Pb$_{3}$CSe (P3m1, trigonal) by rev-vdW-DF2 => length of lattice vector a 3.817 angstrom, lattice parameter c 10.07 angstrom, density ρ 9.318 g/cm^3, average nearest-neighbour interatomic distance 2.676 angstrom, average interlayer spacing 10.07 angstrom
HfW (Pm-3m), (110) surface, 9.3 Å film by r2SCAN (remark: doubtful: it includes the strain energy of another functional's geometry) => surface energy 2.25 J m-2
barium zirconate (P4/mmm, tetragonal), neutral missing barium atom, +1.5% biaxial strain in the (001) plane, 30-atom supercell by PBE => mean radial displacement of the defect's first coordination shell (positive outward) 0.106 angstrom, maximum host-atom displacement 0.124 angstrom
TiNbGe$_{4}$ (Amm2, orthorhombic) by r2SCAN (remark: doubtful: it includes the strain energy of another functional's geometry) => ΔE$_{f}$ -0.29 eV per atom
ordered Sn$_{0.5}$Ge$_{0.5}$S$_{2}$ (I$\bar{4}$, tetragonal) by PBE+D3(BJ) (remark: doubtful: it includes the strain energy of another functional's geometry) => ΔE$_{f}$ -0.42 eV per atom
NbWTe4 (#8) by rVV10 => length of lattice vector a 14.10 angstrom, unit-cell parameter b 3.682 angstrom, lattice parameter c 6.355 angstrom, density ρ 8.018 g/cm^3, average nearest-neighbour interatomic distance 2.779 angstrom, β angle of the conventional unit cell 98.81 °
SrAl$_{4}$ (I4/mmm, tetragonal), yttrium substituting for strontium, sublattice concentration 1/5 by optB88-vdW (remark: doubtful: it includes the strain energy of another functional's geometry) => substitutional energy 0.41 eV
HfTiO4 (Pmn21), (100) surface, 7.8 Å film by SevenNet-l3i5 (machine-learned potential) => surface energy 0.47 J m-2